First-principles data

| Crystal | Space group | Case | Functional | Result |
|---|---|---|---|---|
| B2TiZr | P21/c, monoclinic | keeping the TiVB2 lattice | DFT (r2SCAN) | average distance from each atom to its closest neighbor 1.995 angstrom; average nearest-neighbor distance at the 7-coordinate Zr site 2.345 angstrom |
| AsC2Hf4Mg | P-6m2, hexagonal | +1.6% [0001] uniaxial strain, lateral dimensions fixed | DFT (r2SCAN) | average distance from each atom to its closest neighbor 2.477 angstrom; min. Mg–1NN distance 3.343 angstrom; maximum first-shell bond length around magnesium 3.344 angstrom |
| 6H-CSi | - | applied [1-100]–[11-20] shear of +2.25% | hybrid DFT (HSE06) | average distance from each atom to its closest neighbor 1.873 angstrom; min. C–1NN distance 1.873 angstrom; maximum first-shell bond length around carbon 1.890 angstrom |
| Fe2Ru2V3 | C2/m, monoclinic | spiral order, spins rotating in 120° steps | DFT (PBEsol) | average distance from each atom to its closest neighbor 2.438 angstrom |
| Al2As6Ga5InP2 | Fmm2, orthorhombic | -4.5% biaxial strain parallel to (001), zero out-of-plane strain | DFT (r2SCAN) | average distance from each atom to its closest neighbor 2.367 angstrom; min. Ga–1NN distance 2.328 angstrom; maximum first-shell bond length around gallium 2.382 angstrom |
| B6Y | Pm-3m, cubic | +2% biaxial strain parallel to (110), zero out-of-plane strain | DFT (r2SCAN) | average distance from each atom to its closest neighbor 1.847 angstrom; min. B–1NN distance 1.647 angstrom; maximum first-shell bond length around boron 1.765 angstrom |
| Al3Se2Te | C2/m, monoclinic | keeping the Ga3TeSe2 lattice | HSE06+D3 | average distance from each atom to its closest neighbor 2.490 angstrom; average nearest-neighbor distance at the 4-coordinate Al site 2.528 angstrom |
| Bi2ITe | R-3m, rhombohedral | -2.4% biaxial strain parallel to (0001), zero out-of-plane strain | r2SCAN+D3(BJ) | average distance from each atom to its closest neighbor 3.073 angstrom; min. I–1NN distance 3.253 angstrom; maximum first-shell bond length around iodine 3.253 angstrom |
| HfS6TaZr | - | two-dimensional crystal, in-plane ε_xx = ε_yy = +2.4% | DFT (r2SCAN) | average distance from each atom to its closest neighbor 2.516 angstrom; vertical distance between the top and bottom atoms 2.892 angstrom; min. Zr–1NN distance 2.567 angstrom; maximum first-shell bond length around zirconium 2.602 angstrom |
| BN2Sc | P3m1, trigonal | keeping the AlBN2 lattice | r2SCAN+rVV10 | average distance from each atom to its closest neighbor 1.780 angstrom; average nearest-neighbor distance at the 3-coordinate Sc site 1.907 angstrom |
| F6InSb | R-3, rhombohedral | -2.25% biaxial strain parallel to (0001), zero out-of-plane strain | DFT (r2SCAN) | average distance from each atom to its closest neighbor 2.099 angstrom; min. F–1NN distance 2.087 angstrom; maximum first-shell bond length around fluorine 2.187 angstrom |
| MgC2 | P42/mnm | +1.6% biaxial strain in the (001) plane, other dimensions held | hybrid DFT (HSE06) | average distance from each atom to its closest neighbor 1.564 angstrom; min. Mg–1NN distance 2.196 angstrom; maximum first-shell bond length around magnesium 2.196 angstrom |